Computed values

r2SCAN+rVV10 run on clean Si-Co-Si trilayer-terminated CoSi2(111), surface Co atom (bonded to 6 Si, and to C and Al of the adsorbate; 0.1 Å below the adsorbate-free surface's top heavy atom) beside intact adsorbed AlMe3, adsorbed at a surface density of 0.91 × 10¹⁴ per cm² (remark: at best metastable, as a reacted form is lower) finished: shortest bond length Co-Si = 2.26 Å, longest bond length Co-Si = 2.50 Å, bond length Co-C (to the adsorbate) = 2.14 Å, bond length Co-Al (to the adsorbate) = 2.67 Å